{"compound": "CHCHCC adsorbed on Al/Cu-terminated η2-CuAl(001) (axes b < c < a)", "method": "r2SCAN+rVV10//rev-vdW-DF2", "remark": "the same calculation in rev-vdW-DF2 missed its lab check", "ΔE_f [CH4(g)/H2(g) reference] [eV]": 6.85}